First-principles data

| Compound | Space group | System | Method | Result |
|---|---|---|---|---|
| AlNiRhY₂ | - | (100)-cut slab, about 8 Å thick (on the ordered crystal's own axes), with Ga for the outermost Al | BEEF-vdW | DOS within ~0.2 eV of EF 0.885 states/eV per atom |
| AlCu₄Sc | F-43m | neutral Sc antisite on the Cu site (Sc_Cu), 24-atom cell | HSE06 | DOS within ~0.4 eV of EF 0.319 states/eV per atom |
| Sr₄SbBr₅ | C2/m | - | optB88-vdW | electron band mass 0.29 mₑ |
| AgSbTe | C2/m | - | PBEsol | DOS within ~0.4 eV of EF 0.294 states/eV per atom |